Computed values

r2SCAN+rVV10//rev-vdW-DF2 run on O–O bond cleavage (O2* → 2 O*) on Rh(211) at a Cp precoverage of 1.7 per nm², 1.78 nm² cell (remark: the same calculation in rev-vdW-DF2 missed its lab check on clean surfaces' barriers; the search may have missed a lower arrangement of the layer; the slab's lower magnetic state isn't used; the clean surface's value is doubtful; the clean surface's cell may differ in width) finished: ΔEa,app (covered − clean), with gas-phase reference states = -0.22 eV
optB88-vdW//rev-vdW-DF2 run on the reaction RuO(chd)* → Ru(chd)* + O* on Ru(10-15) precovered with 11.8 O per nm², 1.35 nm² cell, chd: 1,3-cyclohexadiene (remark: the same calculation in rev-vdW-DF2 missed its lab check on clean surfaces' barriers; the layer rearranges into a higher form than its reference, and a lower one may exist; the search may have missed a lower arrangement of the layer; it binds differently on the clean surface) finished: ΔEa,app (covered − clean), with gas-phase reference states = 2.55 eV
RPBE//rev-vdW-DF2 run on surface reaction Ir(CH2CHCH2)3_ads → Ir(CH2CHCH2)2(CH2CHCH)_ads + H_ads on Ir(111) with 5.6 × 10¹⁴ cm⁻² of preadsorbed CO, 1.61 nm² cell (remark: the barrier may be too high, as the path starts above the reactants' lowest state; the clean surface was searched harder than the layer; it binds differently on the clean surface) finished: ΔEa,app (covered − clean), with gas-phase reference states = 0.76 eV
RPBE//rev-vdW-DF2 run on the reaction SiH(CH3)3* → Si(CH3)3* + H* on Mo(110) precovered with 10.7 O per nm², 1.12 nm² cell (remark: the layer has a lower arrangement that the search missed; the barrier may be too high, as the path starts above the reactants' lowest state; the saddle has no imaginary mode on a rigid slab; the clean surface's value is doubtful; it binds differently on the clean surface) finished: ΔEa,app (covered − clean), with gas-phase reference states = 0.41 eV